Calculated properties

crystal & method & remark & result \\
\hline
free-standing monolayer 2H-WSe$_{2}$ with C replacing Se next to a vacancy of Se in the opposite Se plane & rev-vdW-DF2 & a lower bound, as the guest's own compounds aren't counted; not checked against measurements & neutral formation energy, W-rich, with C from graphite 3.00 eV; neutral formation energy, Se-rich, with C from graphite 4.48 eV \\
vacancy on the Se site of free-standing puckered single-layer SnSe & rev-vdW-DF2 & not checked against measurements & formation energy for q = 0 with μ_Se = E(bulk Se) 1.87 eV; E$_{f}$ (q = 0, Sn-rich) 1.19 eV; E$_{f}$ (q = 0, Se-rich) 1.87 eV \\
V_Mo with a neighbouring H adatom in free-standing 1L 2H-MoS$_{2}$ & HSE06 & a lower bound, as the guest's own compounds aren't counted; not checked against measurements & formation energy of the neutral defect under Mo-rich conditions, with μ_H referenced to H$_{2}$ gas 7.31 eV; formation energy of the neutral defect under S-rich conditions, with μ_H referenced to H$_{2}$ gas 4.39 eV \\
H substituting for Se in free-standing monolayer InSe & HSE06 & not checked against measurements & zero-charge defect formation energy, reservoirs H$_{2}$ gas and elemental solid Se 3.03 eV \\
vanadium on W's site beside C on S's site in free-standing monolayer 2H-WS2 & HSE06 & a hybrid suits the metal reservoir poorly; a lower bound, as the guest's own compounds aren't counted; not checked against measurements & formation energy when neutral (W-rich, with V from bcc V and C from graphite) 2.35 eV; formation energy when neutral (S-rich, with V from bcc V and C from graphite) 0.98 eV \\
Sb on Mo's site in free-standing monolayer 2H-MoTe2 & rev-vdW-DF2 & not checked against measurements & formation energy when neutral (from solid Sb and bcc Mo) 3.38 eV \\
in-plane V_S–V_S complex in freestanding single-layer GaS & HSE06 & not checked against measurements & E$_{f}$ (q = 0) vs. α-S 5.96 eV; E$_{f}$ (q = 0, Ga-rich) 2.86 eV; E$_{f}$ (q = 0, S-rich) 5.96 eV \\
Te on S's site in free-standing monolayer 1T-ZrS2 & rev-vdW-DF2 & a lower bound, as the guest's own compounds aren't counted; not checked against measurements & zero-charge defect formation energy, zirconium-rich growth conditions, solid Te as reference phase -1.18 eV; zero-charge defect formation energy, sulfur-rich growth conditions, solid Te as reference phase 1.17 eV \\
free-standing h-BN monolayer with an Al adatom & HSE06 & not checked against measurements & defect formation energy in the neutral charge state, with the Al chemical potential set by fcc Al 3.33 eV \\
monolayer phosphorene (free-standing) containing Sb_P & r²SCAN+rVV10 & not checked against measurements & formation energy when neutral (from solid Sb and black P) 0.43 eV; formation energy when neutral (with P from the monolayer itself and the rest from the elements) 0.53 eV \\
Li adatom on a freestanding 1T-phase PtSe$_{2}$ monolayer & HSE06 & a hybrid suits the metal reservoir poorly; not checked against measurements & defect formation energy in the neutral charge state, with the Li chemical potential set by bcc Li -0.44 eV \\
an adatom of Cu on free-standing monolayer 1T-SnS2 & rev-vdW-DF2 & not checked against measurements & defect formation energy in the neutral charge state, with the Cu chemical potential set by fcc Cu 0.64 eV \\
Br on S's site in free-standing monolayer 1T-HfS2 & r²SCAN+rVV10 & depends on the cell's size; not checked against measurements & ΔH$_{f}$ for q = 0 with solid Br and α-S as reservoirs 0.49 eV \\
substitutional Au on the Mo site in freestanding 2H-MoSe$_{2}$ monolayer & HSE06 & not checked against measurements & neutral formation energy relative to fcc Au and bcc Mo 5.99 eV \\
O on an outer site of S in free-standing monolayer TiS3 & r²SCAN+rVV10 & a lower bound, as the guest's own compounds aren't counted; not checked against measurements & formation energy of the neutral defect under Ti-rich conditions, with μ_O referenced to O$_{2}$ gas -2.81 eV; formation energy of the neutral defect under S-rich conditions, with μ_O referenced to O$_{2}$ gas -1.32 eV \\
Zn_Ge in free-standing puckered monolayer GeSe & rev-vdW-DF2 & not checked against measurements & formation energy when neutral (from hcp Zn and diamond-structure Ge) -0.34 eV \\
S adatom adsorbed above the outer Se atomic plane of free-standing monolayer Janus 2H-MoSSe & rev-vdW-DF2 & not checked against measurements & E$_{f}$ (q = 0) vs. α-S 1.31 eV \\
P_S in free-standing puckered monolayer GeS & r²SCAN+rVV10 & not checked against measurements & formation energy when neutral (from black P and α-S) 1.74 eV \\